Fe2AlO6 (#150), element: Fe by r2SCAN meta-GGA -> maximum isomer shift difference Δδ between ⁵⁷Fe sites 0.26 mm/s, ⁵⁷Fe Mössbauer quadrupole splitting ΔE_Q 1.25 mm/s